DFT results

Gd/Ta co-substituted rutile TiO₂ (1 Gd and 1 Ta per 8 f.u., each replacing one Ti), lowest-energy configuration found, relaxed to zero stress, space group P1, parent rutile axes with a ≤ b; LDA (remark: the same calculation in PBEsol on the r2SCAN+rVV10 structure missed its lab check); optical permittivity along a: 6.33; optical permittivity along b: 6.30; optical permittivity along c: 7.33
diamond cubic Si (Fd-3m), Ge on Si's site next to a vacancy of Si, charge -1, spin 3/2, about C3v symmetry, nucleus: Si with 4 Si at 2.36 to 2.37 Å, 2.36 Å from the atom with the most spin, mean of 6 alike; DD-PBE0 on HSE06 geometries (remark: the ground state is unsure; the isotropic part lacks core polarization); isotropic ²⁹Si hyperfine coupling a: -3.65 MHz; axial ²⁹Si hyperfine coupling b (A∥ = a + 2b): -1.32 MHz
α-cristobalite SiO₂(101) with 4.9 single Si-OH groups per nm², etch step (*CH2)2(*O)SiF + H(g) → (*CH2)(*O)SiF• + *CH3 (H• breaking the Si-C back bond, from the C side; CH2 in place of two of the site's O neighbours), in-plane supercell area: 1.63 nm2; transition-state theory on HSE06-D3(BJ)//r2SCAN+rVV10 (remark: this method missed its lab check on barriers; semilocal DFT tends to lower or remove radicals' barriers); log10 of the rate of crossing the barrier in s⁻¹ (from the gas at 1 Torr, per free site, 25 °C): -17.3; log10 of the rate of crossing the barrier in s⁻¹ (from the gas at 1 Torr, per free site, 250 °C): -7.7; log10 of the rate of crossing the barrier in s⁻¹ (from the gas at 1 Torr, per free site, 600 °C): -2.6
HfCl4 adsorbed on diamond(100)-(2×1), with one H on each dimer atom, coverage 0.99 per nm², intact; r2SCAN+rVV10; shortest nonbonded distance from adsorbate Hf to surface H: 3.45 Å; largest change in Hf-Cl bond length on adsorption: 0.004 Å
amorphous indium-gallium oxide (3:1 In:Ga), O atom (bonded to 4 In at 2.07 to 2.21 Å), defect-free, melt-quenched sample 1; LAK on r2SCAN geometries (remark: such values missed their lab check; a learned potential made the glass); quadrupole coupling C_Q of ¹⁷O: 1.82 MHz
bare C54-TiSi2(001), C atom (bonded to H, C and N, and to Si of the surface) of intact adsorbed pyridine, coverage 0.64 per nm²; r2SCAN on r2SCAN+rVV10 geometries (remark: the thin slab distorts; the surface is metastable, as it has a lower form); Bader charge of C (ground state): -0.23 e; Bader charge of C (with the core hole, counting its charge): -0.97 e; adsorbate's gain of Bader electrons with the core hole (which overstates the charge transfer): 0.68
a single W adatom on Cu(100); PBEsol (remark: the same calculation in r2SCAN+rVV10 missed its lab check on metal adatoms; functionals disagree on its spin); adsorption energy from the free atom (negative if bound): -4.151 eV
cyclo[CH₂CHCHCHCHCH]* → C₆H₆* + H* on Rh(111); RPBE//rev-vdW-DF2 (remark: not checked against measurements); reaction energy (each species adsorbed separately): -0.47 eV
a parallel bilayer of CdI2-type ZnCl2 on H-MoTe2 sliding from AbA BcA to AbA CaB stacking, sites lettered from the bottom, anions in capitals, strained to a common lattice; r2SCAN+rVV10 (remark: not checked against measurements; rough, as the fitted sliding curve is poor; the shear stress is rough); peak interlayer shear stress (out of AbA BcA stacking): 303 MPa
amorphous InGaZnO_x (In/Ga/Zn molar ratio 1/3/6), O atom (neighbours Ga at 1.85 Å (which has 4 O), Ga at 1.86 Å (3 O), Zn at 2.07 Å (5 O); 3.06 Å from the defect) at an O vacancy (charge +1; the missing O was bonded to 2 Ga and 1 Zn; nearest metals Ga at 1.1 Å, Ga at 2.1 Å, Zn at 2.4 Å, Zn at 3.1 Å and Zn at 3.6 Å); LAK on r2SCAN geometries (remark: a learned potential made the glass; this form is never the stable one in HSE06); net s spin on the atom (in its PAW sphere): 0.004 electrons; net p spin on the atom (in its PAW sphere): 0.080 electrons
monoclinic HfO₂ (No. 14), native oxygen interstitial, μ_tot(q = -1) = 1 μB, μ_tot(q = -2) = 0 μB; HISS (remark: one charge is never the lowest (negative U); such barriers missed their lab check, and real ones can be far lower); classical capture barrier from the configuration-coordinate curves (electron capture at charge -1): 0.41 eV; Marcus capture barrier (electron capture at charge -1): 0.56 eV
Ru-Al compound RuAl (No. 221), freestanding (110) thin film (t = 0.21 nm), number of atomic layers N = 1; PBEsol on rescaled r2SCAN geometries; density of states at the Fermi level: 0.991 states/(eV atom)